Calculated properties

## orthorhombic KNbWO₆ (Pnma, No. 62)
r2SCAN meta-GGA results
ε_inf: 4.53
min. optical phonon freq.: -93 1/cm
highest zone-centre phonon wavenumber with the longitudinal-optical (LO) correction: 976 1/cm
maximum principal refractive index n_max: 2.18
largest principal value of Z*(Nb): 11.74 e

## TlSbSe2 (R3m)
r2SCAN meta-GGA results
ε_inf: 16.73
min. optical phonon freq.: 41 1/cm
highest zone-centre phonon wavenumber with the longitudinal-optical (LO) correction: 186 1/cm
maximum principal refractive index n_max: 4.11
average Born effective charge of Sb: 5.68 e

## orthorhombic cesium strontium bromide (Pnma, No. 62)
r2SCAN meta-GGA results
ε_inf: 2.75

## eringaite (calcium scandium silicate)
r2SCAN meta-GGA results
ε_inf: 3.33
min. optical phonon freq. (Γ point): 118 1/cm
highest zone-centre phonon wavenumber with the longitudinal-optical (LO) correction: 994 1/cm